We ran HSE06 ΔSCF on r2SCAN+rVV10 geometries on a C atom (bonded to 2 H, N and C; one of 4 alike) of intact adsorbed SiH2(NEt2)2 on amorphous Al2O3 with 7.2 OH per nm² (coverage 0.45 per nm²) (remark: its lab check passed, but had no case like this; one small patch, and a learned potential made the glass; the surface is metastable, as it has a lower form) and found that its EB(C 1s) (adsorbate-free surface E_vac = 0, calibrated to one experimental line) is 291.11 eV.
When a C atom (in a molecule with no bond to the surface; bonded to 3 H and O) of intact adsorbed Hf(MeCp)2Me(OMe) on β-Si3N4(0001) (6.0 NH2/nm², 6.0 NH/nm²) (θ = 0.67 nm⁻²) is calculated with HSE06 ΔSCF on r2SCAN+rVV10 geometries (remark: its lab check passed, but had no case like this), the EB(C 1s) (adsorbate-free surface E_vac = 0, calibrated to one experimental line) is 290.38 eV.
We ran r2SCAN ΔSCF on r2SCAN+rVV10 geometries on a C atom (bonded to 2 H and 2 C) of intact adsorbed EtCOOH on clean (-111)-oriented monoclinic HfO2 surface (θ = 0.76 nm⁻²) (remark: its lab check passed, but had no case like this; at best metastable, as a reacted form is lower; a bond of the surface opens) and found that its EB(C 1s) (adsorbate-free surface E_vac = 0, calibrated to one experimental line) is 290.05 eV.
When a C atom (in C8H20N2Si; bonded to 2 H, N and C; C-N 1.47 Å, C-C 1.52 Å; one of 2 alike) of reacted SiH2(NEt2)2 (split into C8H20N2Si (on O and Ru) and 2 × H (on Ru)) on Ru(0001) with one hcp-bound O atom per four top-layer Ru atoms (2×2 periodicity) (θ = 0.57 nm⁻²) is calculated with RPBE ΔSCF on r2SCAN+rVV10 geometries (remark: its lab check passed, but had no case like this; other products may be lower), the C 1s binding energy (referenced to the Fermi level, calibrated to one measured line) is 285.43 eV.
When a C atom (in C4H13N2Si; bonded to 3 H and N; 2.2 Å above the adsorbate-free surface's top heavy atom) of the adsorbed product of the step O-H* + SiH(NMe2)3 → O-SiH(NMe2)2* + HNMe2 on anatase TiO2(001) hydroxylated to 4.7 terminal OH groups/nm² (θ = 0.78 nm⁻²) is calculated with PBEsol ΔSCF on r2SCAN+rVV10 geometries (remark: its lab check passed, but had no case like this; the real surface's full reconstruction is left out; the product may have lower forms), the EB(C 1s) (adsorbate-free surface E_vac = 0, calibrated to one experimental line) is 290.72 eV.
We ran r2SCAN ΔSCF on r2SCAN+rVV10 geometries on a C atom (in C6H18N3Sn; bonded to 3 H and N; one of 6 alike) of the adsorbed product of the step N-H* + Sn(NMe2)4 → N-Sn(NMe2)3* + HNMe2 on α-cristobalite SiO2(101) with a surface NH2 density of 4.9 nm⁻² (θ = 0.61 nm⁻²) (remark: its lab check passed, but had no case like this; one of several forms of this termination; the surface is metastable, as it has a lower form; the product may have lower forms) and found that its EB(C 1s) (adsorbate-free surface E_vac = 0, calibrated to one experimental line) is 290.17 eV.
When a C atom (in C3H9Si; bonded to 3 H and Si; one of 3 alike) of reacted SiHMe3 (split into C3H9Si (on O) and H (on La)) on hexagonal La2O3 with a bare (0001) surface (θ = 0.83 nm⁻²) is calculated with r2SCAN ΔSCF on r2SCAN+rVV10 geometries (remark: its lab check passed, but had no case like this; other products may be lower; a little less sure, as it converged slowly), the EB(C 1s) (adsorbate-free surface E_vac = 0, calibrated to one experimental line) is 288.92 eV.
We ran HSE06 ΔSCF on r2SCAN+rVV10 geometries on a C atom (in CH5GaN; bonded to 3 H and Ga) of the adsorbed product of the step N-GaMe2* + NH3 → N-GaMe(NH2)* + CH4 (earlier: GaMe3 binds at N-H and loses Me as CH4) on GaN(10-10) slab with each top Ga terminated by a single NH2 and each top N by a single H (θ = 1.01 nm⁻²) (remark: its lab check passed, but had no case like this; the product may have lower forms) and found that its EB(C 1s) (adsorbate-free surface E_vac = 0, calibrated to one experimental line) is 288.22 eV.
We ran PBEsol ΔSCF on r2SCAN+rVV10 geometries on a C atom (in C2H6N; bonded to 3 H and N; one of 2 alike) of the adsorbed product of the step Ti(NMe2)4 → Ti(NMe2)3* + NMe2* on clean Ge(100)-p(2×2) with buckled dimers (θ = 0.78 nm⁻²) (remark: its lab check passed, but had no case like this; the product may have lower forms) and found that its EB(C 1s) (adsorbate-free surface E_vac = 0, calibrated to one experimental line) is 289.90 eV.
When a C atom (bonded to 2 H, C and Al; C-C 1.54 Å, C-Al 1.98 Å) of intact adsorbed AlEt3 on (-111)-oriented monoclinic ZrO2 after surface hydroxylation (4.5 × 10¹⁴ OH/cm² in bridging sites) (θ = 0.75 nm⁻²) is calculated with r2SCAN ΔSCF on r2SCAN+rVV10 geometries (remark: its lab check passed, but had no case like this; a bond of the surface opens), the EB(C 1s) (adsorbate-free surface E_vac = 0, calibrated to one experimental line) is 287.61 eV.
We ran PBEsol ΔSCF on r2SCAN+rVV10 geometries on a C atom (in a molecule with no bond to the surface; bonded to 2 H, C and Si) of intact adsorbed Si(nPr)Cl3 on bare Cu(111) (coverage 1.14 per nm²) (remark: its lab check passed, but had no case like this; at best metastable, as a reacted form is lower) and found that its C 1s binding energy (referenced to the Fermi level, calibrated to one measured line) is 284.53 eV.